First-principles data

## GaAlBN3 (Imm2, no. 44)
MACE-MPA-0 (machine-learned potential) results
bulk modulus: 211 GPa

## ZrRhAl5 (P4/mmm)
HISS results
bulk modulus: 128 GPa

## IrCo3Si4 (R3, no. 146)
PET-OMAD-S (machine-learned potential) results
bulk modulus: 233 GPa

## IrPd2Zn (I4/mmm, no. 139)
GGA-PBEsol results
bulk modulus: 221 GPa